compound	space group	system	functional	remark	result
pristine Ta(110) surface	-	reaction H2O → OH* + H* (dissociative adsorption), 1.23 nm² simulation cell	RPBE//r2SCAN+rVV10	not checked against measurements	adsorption energy before reaction (negative if bound) -0.20 eV; reaction energy (from the separated reactants to the product) -2.40 eV
tetragonal CuAl2	I4/mcm	randomly placed Ti atoms on Al sites, concentration 4% on the aluminum sublattice, 2.9 per 100 sites overall	GGA-PBEsol	-	root-mean-square displacement of the atoms from their lattice sites 0.09 Å; largest principal strain against the perfect crystal at equal volume (in any cell, uncertain by up to 2 points) 0.6 %
reaction Ir(EtCp)(cod)* → Ir(cyclo[CCH2CH2CHCHCH2CH2CH])(EtCp)* + H* on Ir(211) precovered with 1.1 (EtCp) per nm²	-	1.82 nm² cell, cod: 1,5-cyclooctadiene	harmonic transition-state theory on RPBE//rev-vdW-DF2	the barrier may be far too high, as the path may not begin at the reactant's lowest pose; the layer rearranges into a higher form than its reference, and a lower one may exist; the search may have missed a lower arrangement of the layer; any barrier to entering the layer is left out; may be too fast, as any rise to the separated fragments isn't counted	log10 of the reaction probability per collision from the gas (300 °C, if the layer doesn't block it) -19.7
single O atom inserted into amorphous Cu50Zr50	-	mean over sampled cells, zero-point vibrations neglected	RPBE on rescaled r2SCAN geometries	not checked against measurements; a site's energy may be too low, if the glass itself settled; a most stable site has a host atom moved to another place, and a lower one may have been missed; a learned potential made the glass	solution energy at the most stable site (per atom, from triplet O2 gas) -4.95 eV